Simulation summary

Calculations on neutral argon at an interstitial site (Arᵢ) in Sc₂FeAl₄Si₂ (I4/mmm) (36 atoms/cell) with r2SCAN-L yield a density of states within about 0.4 eV of the Fermi level of 0.412 states/eV per atom.
With optB88-vdW, we obtain for a neutral titanium vacancy (V_{Ti}) in MgZr₃Ti₂ (P4/mmm) (24 atoms/cell) a density of states within about 0.4 eV of the Fermi level of 1.149 states/eV per atom.
Calculations on a substitutional gadolinium impurity at the lanthanum site (Gd_{La}) in LaCoC (P4₂/mmc) (1 out of 8) with r²SCAN (remark: doubtful: the cells may be in different spin or electronic states, so their differences needn't come from the stated change) yield a density of states within about 0.4 eV of the Fermi level of 0.531 states/eV per atom and a net spin moment of the cell of 13.56 μB.
Calculations on Hf2Si (I4/mcm) with WC yield a density of states within about 0.4 eV of the Fermi level of 0.469 states/eV per atom.
Calculations on a neutral Pd vacancy (site 1 of 4) in Ti2VPd9 (P4/mmm) (48-atom cell) with GGA-PBEsol yield a density of states within about 0.4 eV of the Fermi level of 0.683 states/eV per atom, a spin polarisation near the Fermi level of 50.91 %, a net spin moment of the cell of 5.699 μB and a largest spin moment on one atom of 1.500 μB.
Calculations on In₃BiS₂SeTe₃ (Imm2) with GGA-PBEsol yield a density of states within about 0.4 eV of the Fermi level of 0.425 states/eV per atom.
With DFT-LDA, we obtain for neutral carbon at an interstitial site (Cᵢ) in Ni₂Cu₃Al₃ (P6̄2m) (24 atoms/cell) a density of states within about 0.4 eV of the Fermi level of 0.351 states/eV per atom.
With DFT-LDA, we obtain for a substitutional barium impurity at the strontium site (Ba_{Sr}) in Sr₂PdGa₁₀ (I4/mmm) (1 out of 4) a density of states within about 0.4 eV of the Fermi level of 0.299 states/eV per atom.
Calculations on MgPd₁₄In (P4/mmm) with LDA (VWN) yield a density of states within about 0.4 eV of the Fermi level of 1.218 states/eV per atom.
Calculations on Pd₆Cu₂Ge (P6̄2m) with GGA-PBEsol yield a density of states within about 0.4 eV of the Fermi level of 0.643 states/eV per atom.
With SG4, we obtain for a substitutional antimony impurity at the hafnium site (Sb_{Hf}) in HfNi₂Si₂ (I4/mmm) (1 out of 5) a density of states within about 0.4 eV of the Fermi level of 0.519 states/eV per atom.
Calculations on a substitutional silicon impurity at the aluminum site (Si_{Al}) (14-fold site) in ScTiNi₄Al₂ (P4/mmm) (1 out of 8) with HSE yield a density of states within about 0.4 eV of the Fermi level of 0.434 states/eV per atom.
With OFR2, we obtain for ThCr2Si2-type LaCo₂Si₂ a density of states within about 0.4 eV of the Fermi level of 0.759 states/eV per atom.
Calculations on a substitutional sulfur impurity at the bismuth site (S_{Bi}) in MgAgBi (P4/nmm) (1 out of 8) with r²SCAN yield a density of states within about 0.4 eV of the Fermi level of 0.236 states/eV per atom.
With GGA-PBEsol, we obtain for a neutral Mo-on-Ta antisite in a sheet of TaMoSe4 (36-atom cell) a density of states within about 0.4 eV of the Fermi level of 0.491 states/eV per atom.
Calculations on a neutral Ir vacancy (site 3 of 3) in La4Ir3Cu (Pmm2) (32-atom cell) with r2SCAN+D3(BJ)-ATM yield a density of states within about 0.4 eV of the Fermi level of 0.598 states/eV per atom.